According to DFT-PBEsol, Zn₂MgSe₃ in No. 44 has an electron effective mass m* of 0.12 m₀.
According to DFT-PBE, In2ScAlN4 in Cm has an electron effective mass m* of 0.18 m₀.